Simulation summary

* Sc3PdAl3Si2 (space group P-62m), (21-30) surface: r²SCAN+rVV10 surface energy σ 1.7 J/m²
* Pd<sub>4</sub>B(021) surface (space group C2/c): r2SCAN surface energy σ 1.6 J/m²
* In<sub>5</sub>MgLa(111) surface (space group P4/mmm): r2SCAN surface energy σ 0.7 J/m²
* Re<sub>2</sub>VTi(331) surface (space group Fm-3m): r2SCAN surface energy σ 3.5 J/m²
* GaO (space group Imm2), (132) surface: r2SCAN surface energy σ 1.2 J/m²
* Nb6Mo5Os (space group Immm), (100) surface: r2SCAN surface energy σ 2.8 J/m²
* Sn<sub>4</sub>MgCa<sub>23</sub>O<sub>32</sub>(110) surface (space group Cmmm): r2SCAN surface energy σ 0.8 J/m²
* In6Te7 (space group P21/m), (101) surface: r²SCAN+rVV10 surface energy σ 0.3 J/m²
* CdHo<sub>2</sub>Ge<sub>2</sub>(211) surface (space group P4/mbm): r2SCAN surface energy σ 1.1 J/m²
* GaTaRh<sub>2</sub>(110) surface (space group I4/mmm): r2SCAN surface energy σ 2.5 J/m²
* Ga<sub>9</sub>Pt<sub>2</sub>Y<sub>3</sub>(031) surface (space group Immm): r2SCAN (remark: perhaps lowered by a distortion) surface energy σ 1.2 J/m²
* ThCu2P2 (space group P-3m1), (0001) surface: r2SCAN surface energy σ 0.7 J/m²
* chalcopyrite MgSiAs2 (space group I-42d), (116) surface: r²SCAN+rVV10 surface energy σ 1.0 J/m²
* WScSi(10-10) surface (space group P-62m): LDA surface energy σ 2.3 J/m²
* Cu<sub>3</sub>Pd<sub>4</sub>(30-1) surface (space group C2/m): r2SCAN (remark: perhaps lowered by a distortion) surface energy σ 1.6 J/m²
* InPd<sub>5</sub>As(112) surface (space group P4/mmm): PBEsol surface energy σ 1.4 J/m²
* Hg<sub>2</sub>Ge<sub>2</sub>As<sub>3</sub>P(111) surface (space group C2): r²SCAN+rVV10 surface energy σ 0.7 J/m²
* Mn2Ti3O8 (space group P4332), (110) surface: r2SCAN surface energy σ 0.9 J/m²
* MoNi9Zn2 (space group P4/mmm), (101) surface: r2SCAN surface energy σ 2.6 J/m²
* MoTa<sub>18</sub>Ge<sub>11</sub>(11-2) surface (space group C2): r2SCAN surface energy σ 1.8 J/m²
* WTa<sub>15</sub>Zn<sub>8</sub>N<sub>32</sub>(20-1) surface (space group Cm): r2SCAN surface energy σ 1.7 J/m²
* CdMg<sub>2</sub>SeS<sub>2</sub>(110) surface (space group Cmc2<sub>1</sub>): r2SCAN surface energy σ 0.5 J/m²
* KGd(CO3)2 (space group C2/c), (22-1) surface: r2SCAN surface energy σ 0.5 J/m²
* BaLiP(10-13) surface (space group P6<sub>3</sub>/mmc): r2SCAN surface energy σ 0.7 J/m²